Sn6InRh4 (space group I-42m), (001) slab, thickness t = 4.8 Å; r2SCAN+SOC; vacuum work function 4.68 eV
CaNbB4 (space group P6/mmm), (11-20) surface, 6.2 Å film; r2SCAN+D3(BJ); specific surface energy 2.96 J/m2
AlPSiS (space group P3m1), sheet, 1 layer; r2SCAN+D3(BJ)-ATM; calculated smallest valence-to-conduction band gap at the same k-point 2.686 eV
Cu2GeS3 (space group Imm2), B substituting for Ge, 1 in 5; r2SCAN+SOC; electronic density of states near the Fermi level (within about 0.4 eV) 0.225 states/eV per atom
MgGa2S2Te2 (space group P1); r2SCAN; calculated VBM–CBM gap 2.23 eV
Co2InAg3Cu4 (space group Amm2); TM (remark: doubtful: it includes the strain energy of another functional's geometry); energy of mixing ΔE_mix (reference states: CoAg2Cu2 and CoIn2Cu2, both in space group I4/mmm) -48.53 meV/atom
WCrMn4 (space group F-43m), neutral Mn-on-W antisite, 24-atom cell, from the pure elements; r2SCAN (remark: doubtful: the cells may differ in a second way, such as a distortion that only some of them made, so their differences needn't come from the stated change); E_f -1.28 eV
ordered In0.75Ga0.25Te0.25Se0.75 (space group R3m), gallium-site tin, sublattice concentration 1/4; r2SCAN+D3(BJ); a 4.076 angstrom; avg. dopant–NN distance (4 neighbors) 2.774 angstrom; change in cell volume per atom 2.039 %